formula; symmetry; functional; volume-normalised absorption cross-section of a small spherical particle in water over 400–700 nm [μm²/μm³]; volume-normalised absorption cross-section of a small spherical particle in water over 700–1350 nm [μm²/μm³]
tetragonal Au₂Mg₇Sn; I4/mmm; r2SCAN; 11; 5.4